Simulation summary

We ran PBE0-D3(BJ)//ωB97X-D3(BJ) on the gas-phase dissociation SiCl3(NH3) → SiCl2(NH3) + Cl (remark: not checked against measurements) and found that its bond strength (BDE, 0 K) is 2.41 eV.
When the gas-phase dissociation InH2(AsH3) → InH2 + AsH3 is calculated with PBE0-D3(BJ)//ωB97X-D3(BJ) (remark: not checked against measurements), the bond strength (BDE, 0 K) is 0.30 eV.
We ran CCSD(T)//ωB97X-D3(BJ) on the gas-phase dissociation SnMe2Br → SnMeBr + CH3 (remark: not checked against measurements) and found that its bond strength (BDE, 0 K) is 1.34 eV.
When the gas-phase dissociation ScMe3 → ScMe2 + CH3 is calculated with CCSD(T)//ωB97X-D3(BJ) (remark: not checked against measurements), the bond strength (BDE, 0 K) is 3.03 eV.
When the gas-phase dissociation WF5(NEtMe) → WF5 + NEtMe is calculated with r2SCAN-D4//ωB97X-D3(BJ) (remark: not checked against measurements), the bond strength (BDE, 0 K) is 3.25 eV.
We ran CCSD(T)//ωB97X-D3(BJ) on the unimolecular decomposition of SiHF2I(g) to SiHF2(g) and I(g) (remark: not checked against measurements) and found that its bond strength (BDE, 0 K) is 3.32 eV.
We ran r2SCAN-D4//ωB97X-D3(BJ) on the gas-phase dissociation LuOCl → LuO + Cl (remark: not checked against measurements) and found that its bond strength (BDE, 0 K) is 4.50 eV.
When the dissociation of gaseous Fe(CO)3(OH2) into Fe(CO)3 and H2O is calculated with r2SCAN-D4//ωB97X-D3(BJ) (remark: not checked against measurements), the bond strength (BDE, 0 K) is 0.86 eV.